Compound & Case & Theory & Remark & log₁₀ of the forward rate constant k$_{f}$ (s⁻¹) at 200 °C & log₁₀ of the forward rate constant k$_{f}$ (s⁻¹) at 300 °C & log₁₀ of the forward rate constant k$_{f}$ (s⁻¹) at 400 °C \\
\hline
reaction Ni(EtCp)2* → Ni(cyclo[C(CHCH3)CHCHCHCH])(EtCp)* + H* on Al/Ni-terminated NiAl(110) precovered with 1.8 CH3CH(CH2)CH3 per nm² & in-plane cell area 1.64 nm² & harmonic transition-state theory on rev-vdW-DF2 & this method missed its lab check on clean surfaces' barriers; may be too fast, as any rise to the separated fragments isn't counted & 6.2 & 7.4 & 8.3 \\
SiH(CH$_{3}$)$_{3}$* decomposition to Si(CH$_{3}$)$_{3}$* and H* on the (111) face of iridium carrying 3.1 acetylacetonate groups per square nanometer & 1.61 nm² cell, acac: acetylacetonate & harmonic transition-state theory on RPBE//rev-vdW-DF2 & the layer has a lower arrangement that the search missed; the barrier may be too high, as the path starts above the reactants' lowest state; the layer rearranges into a higher form than its reference, and a lower one may exist; the search may have missed a lower arrangement of the layer; may be too fast, as any rise to the separated fragments isn't counted; the reactant is unbound in this method, so this means little & -23.7 & -17.9 & -13.8 \\
reaction Co(Me-amd)2* → Co(Me-amd)* + Me-amd* on Si-terminated CoSi2(111) precovered with 8.1 Cl per nm² & 1.49 nm² cell, Me-amd: N,N'-dimethylacetamidinate & harmonic transition-state theory on optB88-vdW//rev-vdW-DF2 & the same calculation in rev-vdW-DF2 missed its lab check on clean surfaces' barriers; the surface itself rearranges; includes a transfer of charge that depends on the cell, and is probably overstated; the layer rearranges into a higher form than its reference, and a lower one may exist; only an estimate, as no saddle converged; may be too fast, as any rise to the separated fragments isn't counted & -21.7 & -16.1 & -12.2 \\
reaction Mo(PhMe)2* → Mo(cyclo[C(CH2)CHCHCHCHCH])(PhMe)* + H* on Mo(110) precovered with 1.1 PhMe per nm² & in-plane cell area 1.75 nm² & harmonic transition-state theory on rev-vdW-DF2 & this method missed its lab check on clean surfaces' barriers; the barrier may be far too high, as the path may not begin at the reactant's lowest pose; may be too fast, as any rise to the separated fragments isn't counted & 10.0 & 10.6 & 11.0 \\